DFT results

diffusive transport of molybdenum in the bulk of iridium / RPBE (remark: the same calculation in r2SCAN missed its lab check) / Mo_Ir–V_Ir pair migration barrier 2.86 eV